At the r2SCAN level, Ta₂Ge (I4/mmm, No. 139) shows an average volume per atom of 17.0 Å³ per atom.

At the MACE-MPA-0 (machine-learned potential) level, ZrCoGe2 (P4/nmm) shows a heat of formation of -0.54 eV/atom.